Simulation summary

| Compound | Space group | System | Method | Result |
|---|---|---|---|---|
| corundum (aluminum(III) oxide) | - | C_O–Si_Al complex, +2 charge state, S = 1/2, symmetry close to C1 | HSE06 | summed spin population Σρ(Al) 0.09 electrons; summed spin population Σρ(C) 0.69 electrons; summed spin population Σρ(O) 0.22 electrons; summed spin population Σρ(Si) 0.00 electrons |
| wurtzite AlN | P63mc | Ga on Al's site next to Mg on Al's site, charge 0, spin 1/2, about Cs symmetry | PBEsol on HSE06 geometries | summed spin population Σρ(Al) 0.01 electrons; summed spin population Σρ(Ga) 0.00 electrons; summed spin population Σρ(Mg) 0.02 electrons; summed spin population Σρ(N) 0.97 electrons |
| 4H-carborundum | - | Al_Si–B_C complex, 4H phase, S = 1/2 center at the Si h site and C k site, net charge -1 e, local symmetry close to Cs | HSE06 | summed spin population Σρ(Al) 0.15 electrons; summed spin population Σρ(B) 0.47 electrons; summed spin population Σρ(C) 0.30 electrons; summed spin population Σρ(Si) 0.08 electrons |